Calculated properties

compound, space group, case, functional, remark, result
TiWS4, P63/mmc, -, r²SCAN+rVV10, -, mean atomic volume 18.4 Å³/atom
AlFe4GeSi4, No. 123, -, r²SCAN, -, E_f -0.18 eV/atom
wakefieldite (O4VY), -, -, r²SCAN+rVV10, -, E_f -3.33 eV/atom
V2NiH6, I4/mmm, -, r²SCAN, -, magnetic moment 0.00 μB/atom
AsClTe, No. 158, -, r²SCAN+rVV10, -, density ρ 4.68 g/cm³; formation energy with respect to competing phases 21 meV per atom; E_coh 2.68 eV/atom
MnTaO4, I41md, -, r²SCAN+U, -, density ρ 7.39 g/cm³; formation energy with respect to competing phases 11 meV per atom
HfCo3, R-3m, -, "PBEsol with spin-orbit coupling, self-consistent", -, "magnetic anisotropy constant K (PBEsol, self-consistent) 0.25 MJ/m³; self-consistent PBEsol magnetocrystalline anisotropy energy per magnetic atom 0.027 meV"
CoGePd, No. 63, -, GGA-PBEsol, -, K0 184 GPa
Mo2O5, No. 7, -, r²SCAN+U, -, magnetic moment 0.00 μB/atom
HfO5Ti3, No. 5, -, r²SCAN+U, -, density ρ 6.35 g/cm³; formation energy with respect to competing phases 270 meV per atom; N(EF) 0.20 per eV per atom
Fe2VO5, P21/c, -, r²SCAN+U, -, maximum altermagnetic spin splitting 0.14 eV; average altermagnetic spin splitting 0.022 eV; energy by which the lowest altermagnetic ordering is favored over its best non-AM competitor 15.5 meV per magnetic atom
Fe12Ga5GeV6, No. 47, (110) slab, r²SCAN, -, surface energy γ 2.40 J/m2
Al6C6Cr6Mn2NdY2Zr, No. 8, -, r²SCAN, -, mean atomic volume 13.8 Å³/atom
Co3Fe5Hf2Sc2, No. 187, (20-23) slab, r²SCAN, -, surface energy γ 2.39 J/m2
Pb2Ra5Te4, No. 139, -, optB86b-vdW, -, magnetic moment 0.00 μB/atom
AlBBeO4, No. 63, -, HSE, -, theoretical bandgap 8.07 eV
P2PdZn, No. 29, -, r²SCAN, -, magnetic moment 0.00 μB/atom
Ba3Ca2O5, P1, -, r²SCAN, -, mean atomic volume 18.6 Å³/atom
Ti3MoAl2, P4/mmm, -, r²SCAN, -, magnetic moment 0.00 μB/atom
Co3N4Ti2Y, No. 11, -, r²SCAN, the magnetic order is undecided, maximum local moment m_max 2.16 μ_B; saturation magnetisation μ_0M_s 0.42 T; magnitude of the spin polarization at the Fermi level 37 %; energy of the lowest non-ferromagnetic order relative to the ferromagnetic state 0.0 meV per magnetic atom
AlC3NSi3, No. 156, -, r²SCAN, -, E_f -0.60 eV/atom
C2N4Zr, No. 15, -, r²SCAN+rVV10, -, E_f -0.63 eV/atom
ZrMn2Ir3, P-3m1, (10-11) surface, r²SCAN, -, work function 4.31 eV
B3HO5, No. 9, -, "a learned potential, on a structure that the potential relaxed and DFT didn't", -, "V_MLIP (MLIP-relaxed geometry, not DFT-relaxed) 6.99 Å³/atom; energy of formation ΔEf from a machine-learned interatomic potential at the geometry optimized with that potential rather than DFT -2.392 eV/atom; energy relative to competing phases from a machine-learning potential, on a geometry optimized with the potential but not with DFT 44 meV per atom"
BHf6Ni2, No. 189, spin polarization neglected, r²SCAN, -, theoretical bandgap 0.00 eV
C8FeNb4Sc3, No. 166, -, GGA-PBEsol, -, theoretical bandgap 0.00 eV
BiNa7O10Sn2, No. 5, -, r²SCAN+rVV10, -, K0 87 GPa
C3Cr4Nb2, No. 62, -, r²SCAN, -, maximum local moment m_max 2.04 μ_B; saturation magnetisation μ_0M_s 0.00 T; magnitude of the spin polarization at the Fermi level 0.00 %
CFeHo, No. 131, -, r²SCAN, 4f moments left out, magnetic moment 0.00 μB/atom
BaGa2MoS6, No. 193, -, r²SCAN, -, theoretical bandgap 0.00 eV
Hf6O12(O2), P-1, -, r²SCAN+rVV10, -, maximum local moment m_max 0.59 μ_B; saturation magnetisation μ_0M_s 0.00 T; energy of the lowest non-ferromagnetic order relative to the ferromagnetic state -6 meV per magnetic atom
AlCuSTe, No. 9, -, r²SCAN, -, density ρ 4.62 g/cm³; formation energy with respect to competing phases 45 meV per atom; E_coh 3.83 eV/atom